Calculated properties

Calculations on the reaction BHN(CH3)2* → BN(CH3)2* + H* on Mo(321) with optB88-vdW//rev-vdW-DF2 (remark: not checked against measurements) yield a ΔE_rxn (species adsorbed separately) of -0.40 eV.
With r2SCAN+rVV10, we obtain for the reaction [C2H3O2]* + Ru(dmbd)(CO)3 → [C2H3O2]Ru(dmbd)(CO)2* + CO (Ru(dmbd)(CO)3 = tricarbonyl(2,3-dimethylbutadiene)ruthenium) at a full inhibitor layer of acetic acid (bound by AcOH → C2H3O2* + ½ H2; 5.6 per nm²), less one molecule per cell, on clean TiN (100) facet (lateral cell area: 1.78 nm²) (remark: not checked against measurements; a spectator ligand has slipped on or left its metal) a reaction energy before product desorption, relative to the separated reactants of 1.62 eV.
With HSE06-D3(BJ)//r2SCAN+rVV10, we obtain for the reaction [C3H4F3S]* + MoO2Cl2 → Cl* + [C3H4F3S]MoO2Cl at a full inhibitor layer of CF3C2H4SH (bound by CF3C2H4SH + NH2* → C3H4SF3* + NH3; 3.4 per nm²) on NH2/NH-terminated amorphous Si3N4 (4.3 NH2/nm², 4.3 NH/nm²) (lateral cell area: 1.16 nm²) (remark: not checked against measurements; its edge-sharing tetrahedra may be unusually reactive; one patch of a glass that a learned potential made; the slab has a lower form) a reaction energy before product desorption, relative to the separated reactants of -0.71 eV and a reaction energy to the fully separated products, referenced to the separated reactants of 0.32 eV.
With optB88-vdW//rev-vdW-DF2, we obtain for the conversion of adsorbed Si2H6 to 2 SiH3 adsorbates on acac/Ir(111) at a surface ligand density of 1.9 nm⁻² (1.61 nm² cell, acac: acetylacetonate) (remark: not checked against measurements; an adsorbed state may be short-lived; only a state on top of the layer, and a chemisorbed one may have been missed; it may split as it lands; a bond is so stretched that an adsorbate may be little more than its pieces) a ΔE_rxn (species adsorbed separately) of -3.54 eV.
Calculations on the etch step (*NH)2(*O)Si(OH) + HF(g) + H2O(g) → (*NH)(*O)SiF(OH) + *NH2 + H2O(g) (HF breaking the Si-N back bond, with H2O as the proton's relay) on amorphous Si2N2O with surface concentrations [NH2] = 1.7 nm⁻², [OH] = 3.4 nm⁻² and [NH] = 3.4 nm⁻² (attack on the 1.73 Å bond of the Si with pre-reaction bonds to O (1.62, 1.66 Å) and N (1.70, 1.73 Å), in a cell of 1.18 nm²) with rev-vdW-DF2//r2SCAN+rVV10 (remark: not checked against measurements; its edge-sharing tetrahedra may be unusually reactive; one patch of a glass that a learned potential made; one site of one small amorphous model; the surface is metastable, as it has a lower form) yield an E_rxn (non-interacting products minus non-interacting reactants) of -1.00 eV, a ΔE (separated reactants → adsorbed products) of -1.67 eV and a desorption energy of the gas-phase product of 0.68 eV.
With RPBE//rev-vdW-DF2, we obtain for the reaction Al(CH3)(Cp)* → Al(CH3)* + (Cp)* on Al-terminated RuAl(100) (remark: this method puts whole depositions too far uphill) a ΔE_rxn (species adsorbed separately) of 0.11 eV.
With optB88-vdW//rev-vdW-DF2, we obtain for Al(C2H5)2Cl* → Al(C2H5)Cl* + C2H5* on Al-terminated γ-TiAl(110) (remark: this method puts whole depositions too far uphill) a ΔE_rxn (species adsorbed separately) of -0.04 eV.
Calculations on the reaction Mo((CH3)3CN)2(N(CH3)2)2* + H* → Mo((CH3)3CN)2(N(CH3)2)* + HN(CH3)2* on Si-terminated Mo3Si(110) with r2SCAN+rVV10//rev-vdW-DF2 (remark: this method puts whole depositions too far uphill) yield a ΔE_rxn (species adsorbed separately) of -1.08 eV.
Calculations on the reaction SiH2Cl* + H* → SiH2* + HCl(g) (elimination from an adsorbed fragment; the group's Cl leaves with the other site's H, and its Si atom bonds to that site) at two bonded surface atoms (Si-SiH2Cl and Si-H) on otherwise H-passivated Si(110) surface (1.25 nm² slab cell) with ωB97M-V//r2SCAN+rVV10 (remark: not checked against measurements) yield a reaction energy to the separated products of 2.65 eV, an E_rxn, adsorbed final state, no desorption of 2.47 eV and a product desorption energy of 0.18 eV.
With HSE06-D3(BJ)//r2SCAN+rVV10, we obtain for the etch step (*Ge)GeH3 + H(g) → *Ge• + GeH4(g) (H• breaking the last Ge-Ge back bond; once the site has reacted with 2 H2) on Si0.5Ge0.5(100)(2×1) with one H per dimer atom (lateral cell area of 1.22 nm²) (remark: not checked against measurements; its electronic state is in doubt; one random arrangement of the alloy) a ΔE_rxn (separated reactants → adsorbed products, before desorption) of -1.54 eV and an E_des of the gaseous product of 0.36 eV.
Calculations on the surface reaction SiI2OCH(CH3)2(ad) → CH3CH(CH3)O(ad) + SiI2(ad) on Si-terminated TiSi2(021) (C49 phase, axis order a < c < b) with RPBE//rev-vdW-DF2 (remark: not checked against measurements; an adsorbate has partly split) yield a ΔE_rxn (species adsorbed separately) of -0.22 eV.
Calculations on the reaction Hf(NMe2)4 → C8H23HfN4* + H* (by C-H scission; Hf(NMe2)4 = tetrakis(dimethylamido)hafnium) at a full inhibitor layer of (diethylamino)trimethylsilane (bound by SiMe3(NEt2) → SiC7H18N* + ½ H2; 2.0 per nm²) on clean (110) surface of tungsten (lateral cell area: 1.48 nm²) with r2SCAN+rVV10 (remark: not checked against measurements; the inhibitors move aside, over an unknown barrier) yield a reaction energy before product desorption, relative to the separated reactants of -0.14 eV.